| crystal | symmetry | system | theory | remark | result | expt. |
|---|---|---|---|---|---|---|
| Ga₂AlN₃ | Cc | Mn(Al) defect, 1 out of 6 | GGA-PBEsol | - | substitution energy E_sub 3.73 eV | - |
| SrZnCl₄ | I4₁/a | (001) surface, 14.3 Å thick | optB86b-vdW | - | ionization potential 7.70 eV | - |
| SrCa₂Pd₂ | P4/mbm | (100) surface, 3.9 Å thick | GGA-PBEsol | - | γ_surf 0.70 J/m² | - |
| CdHg₂S₃ | I-4m2 | V(S)[0] defect (next to 2 Cd and 2 Hg), 30 atoms per supercell, pure elements as reference | HSE | doubtful: it includes the strain energy of another functional's geometry | ΔE_f 2.03 eV | - |
| rocksalt PbPo | - | (110) surface, 9.3 Å thick | PET-MAD-S 1.6 (machine-learned potential) | - | γ_surf 0.19 J/m² | - |
| cubic spinel Zn₂GeO₄ | - | - | mBJ | - | m_e* 0.34 m_0 | - |
| AgAu3Hg2O8 | P-1 | - | GGA-PBEsol | - | mean atomic volume 13.0 A^3/atom | - |
| Ga₂AlNP₂ | Cm | Zn(Ga) defect (site 1 of 4), 1 out of 12 | HSE | - | calculated largest spacing between adjacent energy levels near the Fermi level 0.673 eV; calculated E_LUMO − E_HOMO 0.000 eV | - |
| Hf₂Pt₂Se₃Te₅ | P1 | Fe(Pt) defect (site 2 of 2), 1 out of 4 | HSE | doubtful: it includes the strain energy of another functional's geometry | substitution energy E_sub 1.29 eV | - |
| RuCo₂NiPtAl₅ | Amm2 | - | r2SCAN+rVV10 | doubtful: it includes the strain energy of another functional's geometry | mixing energy relative to RuCo₂Ni₂Al₅ and RuCo₂Pt₂Al₅ in the Amm2 structure 16.95 meV per atom | - |
| FePtNi₂ | I-4m2 | - | GGA-PBEsol | - | c13 189.0 GPa; c33 324.0 GPa; c44 126.8 GPa; maximum local spin moment 2.911 μ_B; Poisson's ratio (Hill) 0.314 | - |
| Ca₃CoRhO₆ | R-3c | Ca(Co)[0] defect, calculated in a cell of 44 atoms | r²SCAN | - | total spin moment per cell 13 μ_B; maximum local spin moment 2.886 μ_B | - |
| PuO₂ | Fm-3m | Oᵢ[0] defect, Pu-rich limit, 24-atom supercell | r²SCAN | - | ΔE_f 5.65 eV | - |
| Ca3Ni7Ge2 | R-3m | - | HSE | - | DOS near E_F (about ±0.4 eV) 0.366 states/eV per atom | - |
| ordered Fe₃Sn₀.₅Si₀.₅ | P4/mmm | - | DFT-LDA | - | DOS near E_F (about ±0.4 eV) 1.052 states/eV per atom; degree of spin polarisation around E_F -9.89 %; maximum local spin moment 2.537 μ_B | - |
| Cu₂BSe₃ | Cmc2₁ | - | PET-OMAD-S (machine-learned potential) | - | mean atomic volume 17.6 A^3/atom | - |
| YLuSc₂Ta₄O₁₆ | C2 | - | MACE-MPA-0 (machine-learned potential) | - | bulk modulus 159 GPa | - |
| BSiPN4 | R3 | neutral P vacancy, 49-atom cell | r²SCAN | - | total spin moment per cell 1 μ_B; maximum local spin moment 0.167 μ_B | - |
| Rh₅Pt₂ | I4/mmm | - | PET-OMat-S (machine-learned potential) | - | mean atomic volume 14.5 A^3/atom | - |
| Hf2ZrFe | Cmc21 | - | r²SCAN | - | volumetric mass density 10.84 g/cm^3; mean nearest-neighbor separation 2.559 angstrom; lattice parameter a 3.214 angstrom; c 8.883 angstrom; average distance from Zr to its 2 nearest neighbors 2.553 angstrom; average distance from Hf to its 2 nearest neighbors 2.569 angstrom | - |
| Ge11Si5 | Cm | P substituting for Ge (site 8 of 11), 1 in 33 | r²SCAN | doubtful | calculated largest spacing between adjacent energy levels near the Fermi level 0.322 eV | - |
| Ba₂V₃O₉ | P2₁ | Bi(V) defect (site 3 of 3), 1 out of 6 | GGA-PBEsol | - | total spin moment per cell 0.000 μ_B; maximum local spin moment 0.000 μ_B | - |
| LaTiO3 | C2/m | (001) surface, 5.8 Å film | HSE | - | calculated smallest valence-to-conduction band gap at the same k-point 0.616 eV | bulk LaTiO3 (orthorhombic perovskite, Pnma): band gap = 0.2 eV (Mott gap) |
| Cs₂SeCl₆ | Fm-3m | (110) surface, 14.5 Å thick | HSE | - | CBM depth below vacuum 3.61 eV | - |
| Hf4AlC2Sb | P-6m2 | Sn substituting for Sb, 1 in 4 | MACE-MPA-0 (machine-learned potential) | - | substitution energy E_sub -0.07 eV | - |
| Fe₄PtNi | Pmmm | (110) surface, 4.2 Å thick | HSE12s | - | DOS near E_F (about ±0.2 eV) 0.314 states/eV per atom; maximum local spin moment 3.531 μ_B | - |
| CaPb₂Te₃ | P-3m1 | (11-20) surface, 11.3 Å thick | SOGGA | - | ionization potential 4.39 eV | - |
| Ba₂Sr₄Te₅S | P-1 | - | MACE-MPA-0 (machine-learned potential) | - | G_H 21.42 GPa; VRH-averaged elastic modulus E 53.21 GPa; maximum zone-centre vibrational frequency of the computational cell 167.0 1/cm; mixing energy relative to BaSr₂S₃ and BaSr₂Te₃ in the C2/c structure 19.43 meV per atom; Poisson's ratio (Hill) 0.242; longitudinal acoustic velocity (polycrystalline average) 3.672 km/s | - |
| Y2NiZn7 | P-4m2 | - | AM05 | - | DOS near E_F (about ±0.4 eV) 0.602 states/eV per atom | - |
| RhAu₂Zn₃ | P4/mmm | (110) surface, 4.3 Å thick | r²SCAN | - | mean nearest-neighbor separation 2.628 angstrom; distance between the top and bottom atomic planes of the slab 2.367 angstrom; shortest nearest-neighbor distance 2.538 angstrom | - |
| HfZr₁₉Ga₁₂O₄ | Amm2 | - | HSE | - | DOS near E_F (about ±0.4 eV) 0.422 states/eV per atom | - |
| ZrSiS | P4/nmm | As(Si) defect, 1 out of 8 | PET-OMat-S (machine-learned potential) | - | substitution energy E_sub 0.08 eV | - |